First-principles data

- Hf3 S2 Se1 Te3, point defect V_Se^{0} in a sheet, 36-atom cell: DFT (LDA) highest spin magnetic moment among all atomic sites 0.000 μ_B
- PtGaS in P21, (001) surface, 8.4 Å film: rev-vdW-DF2 (remark: doubtful: it includes the strain energy of another functional's geometry) specific surface energy 0.83 J/m2